compound, symmetry, system, theory, result
tetragonal AgAlSiS₄, #82, -, r²SCAN, elastic constant (C11) 65.4 GPa; elastic constant (C12) 23.4 GPa; elastic constant (C13) 40.3 GPa; elastic constant (C33) 62.7 GPa; elastic constant (C44) 26.9 GPa; elastic constant (C66) 22.5 GPa
rhombohedral La₃ScO₆, #148, electrons, r2SCAN + spin-orbit coupling, Seebeck coefficient at 300 K (doping 1e+18 per cm³) -467 μV/K; Seebeck coefficient at 300 K (doping 1e+19 per cm³) -275 μV/K; Seebeck coefficient at 300 K (doping 1e+20 per cm³) -133 μV/K; Seebeck coefficient at 300 K (doping 1e+21 per cm³) -109 μV/K